First-principles data

1. gas-phase reaction Al(CH3CH(CH3)O)(CH3)2 + Si(NH2)4 → Al(NHSi(NH2)3)(CH3)2 + CH3CH(CH3)OH, second reactant: a molecular model of an amino group; surface modeled: silicon nitride: ωB97M-V//ωB97X-D3(BJ) (remark: not checked against measurements; the saddle lies below the separated products) activation enthalpy at 298 K (from separated reactants, singlet path) -31.5 kJ/mol
2. Ni(CO)$_{4}$ on the Ni/Si-terminated NiSi(010) surface (b < a < c setting): r2SCAN+rVV10//rev-vdW-DF2 (remark: the same calculation in rev-vdW-DF2 missed its lab check on binding energies) harmonic free energy of adsorption at 10 Pa (200 °C) -0.54 eV, harmonic free energy of adsorption at 10 Pa (300 °C) -0.25 eV, harmonic free energy of adsorption at 10 Pa (400 °C) 0.05 eV
3. interstitial C near the interface of SiO$_{2}$ on the polar faces of 4H-SiC, 0.9 Å into the amorphous SiO2 from interface 2, the C face, (000-1), of 4H-SiC against SiO2, bonded to 2 O + 1 Si at charge +1, bonded to 2 O + 2 Si at charge -2: r2SCAN (remark: one site in one model; includes a wider rearrangement of the stack; the defect moves or rebonds away from this site; its depth differs with its charge; the same calculation in HSE06 missed its lab check) effective correlation energy U (charge 0) 3.53 eV
4. amorphous In-Ga-Zn oxide (In:Ga:Zn = 1:3:2), Ga atom (bonded to 4 O at 1.81 to 1.89 Å) (the higher in coupling of 2 such), defect-free, quenched sample 7: LAK on r2SCAN geometries (remark: such values missed their lab check; a learned potential made the glass; the sign means little, as η is near 1) quadrupole coupling C_Q of ⁷¹Ga 14.2 MHz
5. reaction Si2H6* + I* → SiH3SiH2* + HI* on Si-terminated TaSi2(10-12) precovered with 6.5 I per nm², 1.53 nm² cell: rev-vdW-DF2 (remark: not checked against measurements; the surface itself rearranges; an adsorbed state may be short-lived; the search may have missed a lower arrangement of the layer) reaction energy (each species adsorbed separately) 0.80 eV
6. amorphous SiO$_{2}$ with 4.1×10¹⁴ OH/cm², reaction [C2H2N3]* + HfCl4 → Cl* + [C2H2N3]HfCl3 at a full inhibitor layer of 1,2,4-triazole (bound by triazole + OH* → C2H2N3* + H2O; 3.4 per nm²), less one molecule per cell,, 1.45 nm² cell: HSE06-D3(BJ)//r2SCAN+rVV10 (remark: not checked against measurements; one patch of a glass that a learned potential made; the slab has a lower form) transition-state energy (relative to the separated reactants) -0.13 eV, activation barrier (from the adsorbed state) 1.58 eV, reaction energy (from the separated reactants to the adsorbed products) -1.40 eV, reaction energy (from the separated reactants to the separated products) 0.19 eV
7. an isolated pair of neutral N and Xe atoms, lowest electronic state found, relative to the separate atoms: scalar-relativistic MP2 (remark: not checked against measurements) interaction energy (1.8 Å apart) 2.982 eV, interaction energy (2 Å apart) 2.435 eV, interaction energy (2.2 Å apart) 1.662 eV, interaction energy (2.4 Å apart) 0.920 eV, interaction energy (2.6 Å apart) 0.481 eV, interaction energy (2.8 Å apart) 0.235 eV
8. gaseous SnHF, name: fluorohydridotin: binary-encounter-Bethe (BEB) theory on Hartree-Fock orbitals with an ωB97M-V threshold (remark: not checked against measurements) electron-impact ionization rate coefficient (Maxwellian electrons, kT = 2 eV) 2.4e-16 m³/s, electron-impact ionization rate coefficient (Maxwellian electrons, kT = 3 eV) 1.6e-15 m³/s, electron-impact ionization rate coefficient (Maxwellian electrons, kT = 5 eV) 9.1e-15 m³/s, electron-impact ionization rate coefficient (Maxwellian electrons, kT = 10 eV) 4.1e-14 m³/s
9. gas-phase reaction CH2CHCHO → CH2CH + HCO: ωB97M(2)//PBE0-D3(BJ) (remark: not checked against measurements) reaction enthalpy at 298 K 406.9 kJ/mol
10. Ru (space group P6$_{3}$/mmc, #194), Cl interstitial at the 1/3⟨11-20⟩(0001) edge dislocation, Burgers vector 1/3⟨11-20⟩, line along ⟨1-100⟩, glide plane (0001), one defect per 9.3 Å of line: PBEsol distance from Cl to its nearest atom (at the core) 2.23 Å, Löwdin charge of Cl (at the core) 0.26 e, distance of its best site from the core's centre 2.3 Å, excess Voronoi volume of its best site in the clean core 7.3 %
11. the gas-phase dissociative electron attachment e⁻ + TiF2(NMe2)2 → TiF2(NMe2) + NMe2⁻: ωB97M-V//ωB97X-D3(BJ) (remark: not checked against measurements) thermochemical threshold energy at 0 K 2.54 eV
12. disordered RuO2 layer on Ru(0001), with 3.8 OH per nm² (a model of ruthenium's native oxide), reaction [C4H9S]* + Ru(tmm)(CO)3 → [C4H9S]Ru(tmm)(CO)2* + CO (Ru(tmm)(CO)3 = tricarbonyl(trimethylenemethane)ruthenium) at a full inhibitor layer of butanethiol (bound by BuSH + OH* → C4H9S* + H2O; 3.8 per nm²), less one molecule per cell,, 1.57 nm² cell: r2SCAN+rVV10 (remark: not checked against measurements; an unconfirmed saddle; its electronic state is in doubt; one patch of a glass that a learned potential made; the reference layer relaxed to a lower form) transition-state energy (relative to the separated reactants) 1.45 eV
13. ZnInGaO4 (space group R3m), Si on In's site, ordered model, charge +1: PBEsol (remark: its small supercell probably lowers the symmetry) on-site force constant of Si (softest direction) 15.9 eV/Å², on-site force constant of Si (intermediate direction) 19.4 eV/Å², on-site force constant of Si (stiffest direction) 19.5 eV/Å²
14. aqueous conversion of [In(C6H5O7)(H2O)3] (octahedral, singlet, ligand bound by 1 alcohol O and 2 carboxyl O, protonated at carboxyl O) to [In(C6H6O7)(OH)(H2O)2] (octahedral, singlet, ligand bound by 1 alcohol O and 2 carboxyl O, protonated at carboxyl O ×2), balanced by liquid water; ligand, in any protonation state: citrate: r2SCAN-D4/SMD//B3LYP-D4 with no outer waters (remark: not checked against measurements) standard Gibbs energy change at 25 °C 17.4 kJ/mol
15. monoclinic Hf$_{0.5}$Zr$_{0.5}$O$_{2}$ of space group P21/c doped with Gd (6.25% of cation sites) and Ga (6.25% of cation sites), compensated by vacancies on 3.12% of O sites, stress-free, one quasi-random Hf14Zr14Gd2Ga2O62 cell: HSE06 mean static permittivity (at fixed strain) 18.4, lowest principal static permittivity (at fixed strain) 15.8, middle principal static permittivity (at fixed strain) 19.1, highest principal static permittivity (at fixed strain) 20.2
16. 4H-SiC, O interstitial, 4H polytype, charge -1, spin 1/2, about Cs symmetry, nucleus: C with 4 Si at 1.86 to 1.87 Å, 1.86 Å from the atom with the most spin, mean of 2 alike: HSE06 (remark: this charge is never the stable one; probably depends on the cell's size) principal ¹³C hyperfine value (smallest in size) 31.6 MHz, principal ¹³C hyperfine value (middle in size) 32.1 MHz, principal ¹³C hyperfine value (largest in size) 34.3 MHz, core-polarization part of the isotropic ¹³C hyperfine coupling 0.88 MHz
17. the gas-phase reaction WO2I2 + H2 → WO2HI + HI: transition-state theory on r2SCAN-D4//PBE0-D3(BJ) (remark: not checked against measurements) log10 of the rate per molecule in s⁻¹ under 100 Pa of the co-reactant (200 °C) -11.5, log10 of the rate per molecule in s⁻¹ under 100 Pa of the co-reactant (300 °C) -8.8, log10 of the rate per molecule in s⁻¹ under 100 Pa of the co-reactant (400 °C) -6.9
18. Si(NH$_{2}$)(OH)$_{2}$-NH$_{2}$ + H$_{3}$O⁺ acid hydrolysis reaction in water (Si–N cleavage, silicon nitride cluster model), 3 further explicit waters, etchant at 1 mol/L, associative path: ωB97M-V/SMD//B3LYP-D4 (remark: this method missed its lab check) Gibbs energy of the product complex relative to the separated reactants (25 °C) -93.6 kJ/mol
19. pseudomorphic Nb/Os(0001): rev-vdW-DF2 (remark: the same calculation in r2SCAN+rVV10 missed its lab check on wetting) energy per atom to add monolayer 1 from the unstrained bulk metal (negative if it wets) -0.11 eV, energy per atom to add monolayer 2 from the unstrained bulk metal 0.22 eV, energy per atom to add monolayer 3 from the unstrained bulk metal 0.32 eV, change in surface energy from the first monolayer, against the bulk metal -0.26 J/m², energy per atom to bury the first monolayer under the substrate's top layer 0.16 eV
20. gas-phase reaction SiMe3(NCO) → SiMe3 + NCO: a collision-limit estimate on CCSD(T)//PBE0-D3(BJ) (remark: not checked against measurements) log10 of an upper bound on the high-pressure rate constant in s⁻¹ (200 °C) -38.9, log10 of an upper bound on the high-pressure rate constant in s⁻¹ (300 °C) -28.9, log10 of an upper bound on the high-pressure rate constant in s⁻¹ (400 °C) -21.8
21. the gas-phase reaction [WI5]2 → 2 WI5: a collision-limit estimate on PBE0-D3(BJ) (remark: not checked against measurements; a ground state's spin is unsure) log10 of an upper bound on the high-pressure rate constant in s⁻¹ (200 °C) 12.9
22. F⁻ formation from gaseous ZnFBr by electron-induced ion-pair dissociation, leaving ZnBr⁺: PBE0-D3(BJ)//ωB97X-D3(BJ) (remark: not checked against measurements) thermochemical threshold energy at 0 K 10.46 eV
23. B-Ta2O5 (space group C2/c), Ca on Ta's site: r2SCAN Bader charge of the Ca atom (defect charge -1) 1.60 e, Bader charge of the Ca atom (defect charge -3) 1.59 e
24. amorphous InGaZnO_x (In/Ga/Zn molar ratio 3/1/2), O atom (bonded to 2 In and 2 Zn; 3.40 Å from the defect) at interstitial H (charge -1; as H on metal; nearest metals In at 1.8 Å, In at 2.0 Å, In at 2.8 Å, In at 3.0 Å and In at 3.4 Å): HSE06 on r2SCAN geometries (remark: such values missed their lab check; a learned potential made the glass; usually not the lowest form at this charge; includes a lasting rearrangement of the glass) quadrupole coupling C_Q of ¹⁷O 2.97 MHz